Simulation summary

| crystal | space group | case | theory | remark | E$_{surf}$ [J/m²] |
|---|---|---|---|---|---|
| MnFeGe$_4$ | I422, no. 97 | (100)-oriented surface, 5.8 Å film | DFT (PBEsol) | - | 1.47 |
| ZrTiNbN$_3$ | P3m1, no. 156 | (11$\bar{2}$0)-oriented surface, 9.3 Å film | DFT (PBEsol) | - | 2.63 |
| MgPbSeTe | R3m | (11-20) surface, 6.4 Å film | r2SCAN meta-GGA | - | 0.50 |
| W$_2$Mo$_5$ | C2/m, no. 12 | (001)-oriented surface, 10.3 Å film | r2SCAN meta-GGA | doubtful: it includes the strain energy of another functional's geometry | 3.55 |
| Pd$_5$PtGe$_3$ | Amm2, no. 38 | (010)-oriented surface, 17.3 Å film | MACE-MPA-0 (machine-learned potential) | - | 1.25 |
| CuInSe2 | R3m | (11-20) surface, 6.1 Å film | r2SCAN meta-GGA | doubtful: it includes the strain energy of another functional's geometry | 0.37 |
| zinc-blende HgSe | F$\bar{4}$3m, no. 216 | (110)-oriented surface, 17.4 Å film | DFT (PBEsol) | - | 0.20 |
| TaNb$_2$N$_3$ | P$\bar{6}$m2, no. 187 | (11$\bar{2}$0)-oriented surface, 8.8 Å film | PET-OMat-S (machine-learned potential) | - | 2.71 |
| Li$_2$MnO$_2$ | P$\bar{3}$m1, no. 164 | (0001)-oriented surface, 15.7 Å film | PBEsol+U | doubtful: it includes the strain energy of another functional's geometry | 0.59 |
| chalcopyrite CuGaSe2 | I-42d | (110) surface, 4.0 Å film | PET-OMat-S (machine-learned potential) | - | 0.27 |
| Fe$_3$Ni$_2$ | Immm, no. 71 | (001)-oriented surface, 13.1 Å film | DFT-LDA | doubtful: it includes the strain energy of another functional's geometry | 2.84 |
| C$_3$Si$_5$ | R3m, no. 160 | (11$\bar{2}$0)-oriented surface, 4.8 Å film | MACE-MPA-0 (machine-learned potential) | - | 1.28 |